| Formula | Symmetry | Case | Functional | net magnetic moment μ [Bohr magnetons per atom] |
|---|---|---|---|---|
| UHg2 | P6/mmm | (10-10) surface, 4.4 Å film | HSE06 hybrid DFT | 1.57 |